Calculations on the (11-1) surface of Ra5ScO6 [C2/m, #12] with r²SCAN (remark: on (11−1), next to O and Ra) yield an activation barrier E_a for dissociative adsorption of H2(g) calculated with the r2SCAN functional of 0.248 eV and a r2SCAN final-state (FS) energy of H2 split into neighbouring adsorbates of -0.08 eV. Calculations on the (103) surface of ScTi2N2 [Immm, #71] with the study of a molecule's splitting in DFT (r2SCAN, on a path from the gas that only a learned potential relaxed) (remark: on (103)) yield an activation barrier E_a for dissociative adsorption of H2(g) calculated with the r2SCAN functional of 0 eV. Calculations on the (111) surface of Ti3Zn3N [Fd-3m, #227] with r²SCAN (remark: on the Zn side of (111), nearest to Ti) yield an activation barrier E_a for dissociative adsorption of H2(g) calculated with the r2SCAN functional of 0.022 eV and a r²SCAN transition state energy for dissociative chemisorption of H2 of 0.02 eV. With r²SCAN, we obtain for the (100) surface of Ag2GeTe2Se [Cmc2_1, #36] (remark: on (100), nearest to Ag and Ge) an activation barrier E_a for dissociative adsorption of H2(g) calculated with the r2SCAN functional of 1.428 eV. Calculations on the (001) surface of epsilon-AuSn2 with r²SCAN (remark: on (001), next to Sn) yield an activation barrier E_a for dissociative adsorption of H2(g) calculated with the r2SCAN functional of 1.261 eV, a r2SCAN final-state (FS) energy of H2 split into neighbouring adsorbates of 0.59 eV and a r²SCAN transition state energy for dissociative chemisorption of H2 of 1.26 eV. Calculations on the (103) surface of Sc3SiSe2 [Immm] with r²SCAN (remark: on (103), next to Sc and Si) yield an activation barrier E_a for dissociative adsorption of H2(g) calculated with the r2SCAN functional of 0.351 eV, a r²SCAN barrier height ΔE‡ for dissociating adsorbed H2 of 0.59 eV, a r²SCAN transition state energy for dissociative chemisorption of H2 of 0.35 eV and a r2SCAN final-state (FS) energy of H2 split into neighbouring adsorbates of 0.35 eV. Calculations on the (210) surface of FeB-type lanthanum monosilicide [Pnma, #62] with r²SCAN (remark: on (210), with the saddle 0.09 eV below the gas) yield an activation barrier E_a for dissociative adsorption of H2(g) calculated with the r2SCAN functional of 0 eV. With r²SCAN, we obtain for the (102) surface of PbLaO [P4/nmm, #129] (remark: on (102), next to La and Pb) an activation barrier E_a for dissociative adsorption of H2(g) calculated with the r2SCAN functional of 0.594 eV, a r2SCAN final-state (FS) energy of H2 split into neighbouring adsorbates of 0.36 eV and a r²SCAN transition state energy for dissociative chemisorption of H2 of 0.59 eV.